{"formula": "gaseous HOCH2CH2OH", "case": "name: ethylene glycol", "xc": "binary-encounter-Bethe (BEB) theory on Hartree-Fock orbitals with an ωB97M-V threshold", "remark": "not checked against measurements", "incident electron energy at maximum ionization cross section [eV]": 89}
{"formula": "gas-phase dissociative electron attachment e⁻ + SnMe2I2 → SnMe2I + I⁻", "xc": "B2GP-PLYP-D3(BJ)//ωB97X-D3(BJ)", "remark": "not checked against measurements", "thermochemical threshold at 0 K [eV]": -0.06}
{"formula": "In-Ga-Zn oxide (amorphous, 5:1:3 metal atomic ratio)", "case": "O atom (bonded to 1 Ga and 2 Zn; 3.09 Å from the defect) at interstitial H (charge -1; as H on metal; nearest metals In at 1.8 Å, Zn at 1.9 Å, In at 2.7 Å, Zn at 2.8 Å and Zn at 3.6 Å)", "xc": "LAK on r2SCAN geometries", "remark": "such values missed their lab check; a learned potential made the glass; usually not the lowest form at this charge", "oxygen-17 quadrupolar coupling C_Q [MHz]": 4.72}
{"formula": "vacuum-separated Hf0.5Zr0.5O2 (001) slab containing 6 cation planes and constructed from the non-centrosymmetric orthorhombic structure (space group Pca2_1)", "case": "polar axis c, Hf and Zr in alternate planes, 1×2 cell, with 2 × (OH⁻ added on the positive face and H⁺ added on the negative face), doped with 1 Si for Hf per 53 Å² cell, dopants in the outermost cation layer at the polarization's negative face", "xc": "r2SCAN+rVV10", "remark": "this method missed its lab check; includes a lasting rearrangement of the host; the doped film is only metastable with the dopants in the middle", "Si segregation energy relative to the slab centre (negative if favourable) [eV per Si]": -1.971}
{"formula": "single copper adatom on ruthenium (0001) subjected to 3% in-plane biaxial compression", "xc": "r2SCAN+rVV10", "shortest distance to an Ru atom at the most stable adsorption site [Å]": 2.50, "z_ad − z_top(clean) at the lowest-energy site [Å]": 1.97, "Bader charge at the most stable site [e]": 0.11, "absolute Hirshfeld spin moment of the adatom at its most stable site [μB]": 0.00, "energy in the hcp hollow less that in the fcc hollow [eV]": -0.026}
{"formula": "hydroxylated α-Al2O3(0001) (15.3 bridging OH/nm²)", "case": "ordered monolayer of the aminosilane C22H49NSi (O-H* + R-SiMe2(NMe2) → O-SiMe2R* + HNMe2, R = octadecyl), 2.56 molecules per nm², 2 per cell", "xc": "r2SCAN+rVV10 on rev-vdW-DF2 geometries", "remark": "this kind of calculation missed its lab check; such changes were mostly too negative", "coating-induced work function change Δφ from the vacuum level shift under flat-band conditions [eV]": 0.41}
{"formula": "w-ZnO with a 180° domain wall on (10-10)", "case": "the zigzag inversion boundary IDB*", "xc": "r2SCAN+rVV10", "mean bond length d_av of Zn away from the domain wall [Å]": 1.967, "d_mean(Zn) at the domain wall [Å]": 1.965, "average bond distance around Zn in the transition state of domain-wall migration [Å]": 1.959}
{"formula": "the reaction Ti(CH3)2Cp2* → Ti(cyclo[CCHCHCHCH])(CH3)2(Cp)* + H* on Si-terminated C54-TiSi2(111) precovered with 17.6 Ti per nm²", "case": "1.82 nm² cell", "xc": "optB88-vdW//rev-vdW-DF2", "remark": "the same calculation in rev-vdW-DF2 missed its lab check on clean surfaces' barriers; the program warned about an electronic state; the barrier may be too low, as DFT didn't follow the whole path; the clean surface was searched harder than the layer; it binds differently on the clean surface", "transition-state destabilisation relative to the clean surface, both energies referenced to the gas (positive = less stable) [eV]": -3.06}